Simulation summary

| Formula | Symmetry | System | Theory | Remark | Result |
|---|---|---|---|---|---|
| orthorhombic Co$_4$Ni$_3$ | Immm | (1 1 0) facet, 8.0-Å-thick slab | PBEsol | - | work function 5.2 eV |
| Rh2Cu2Zn3 | R-3m | (0001) surface, 12.0 Å film | HSE06 | - | theoretical band gap 0.0 eV |
| tetragonal NbWMo | I4mm | (1 1 0) facet, 11.2-Å-thick slab | PET-MAD-S 1.6 (machine-learned potential) | - | surface energy σ 2.9 J/m² |
| ordered Rb₀.₂₅K₀.₇₅CO | Amm2, no. 38 | - | SevenNet-0 (machine-learned potential) | - | formation energy from the elements -1.0 eV atom⁻¹ |
| monoclinic Hf$_2$PtS$_2$TeSe$_3$ | Cm | - | PET-OMat-S (machine-learned potential) | doubtful: it includes the strain energy of another functional's geometry | formation energy from the elements -0.9 eV atom⁻¹ |
| Fe2P2O7 | C2/m | (010) surface, 12.0 Å film | optB88-vdW | - | valence band maximum below the vacuum level 4.5 eV |
| Hf3Si2 | P4/mbm | - | rev-vdW-DF2 | - | theoretical band gap 0.0 eV |
| rhombohedral Al$_5$As$_3$Sb$_2$ | R3m | (11-20) facet, 4.1-Å-thick slab | HISS+SOC | - | theoretical band gap 2.6 eV |
| hexagonal La$_2$Pd$_2$SiAs | P-6m2 | - | r2SCAN+SOC | - | theoretical band gap 0.0 eV |
| monoclinic CaV$_2$O$_5$ | P2$_1$/m | H on the O site (next to 3 V), 1 out of 20 | PBEsol | doubtful: the cell isn't fully relaxed | theoretical ε(lowest unoccupied) − ε(highest occupied) 0.000 eV |
| TiGeN2O | Cc | (010) surface, 12.0 Å film | HSE06 | - | valence band maximum below the vacuum level 6.0 eV |
| monoclinic W$_4$MoS$_7$Se$_3$ | Cm | neutral vacant W site (site 2 of 4), cell size N$_{atoms}$ = 30 | r2SCAN | - | maximum site-projected spin moment 0.101 μB |